With HSE06, we obtain for VTa₂O₆ (space group Pbcn) a computed VBM–CBM gap of 2.0 eV.
Calculations on NiCd₂Mg₂Ca₂O₇ (space group R3̄m) with r2SCAN yield a largest site-resolved magnetic moment of 1.64 μ_B, a μ_0M_s of 0.00 T and an E(lowest non-FM order) − E(FM) of -4 meV per magnetic atom.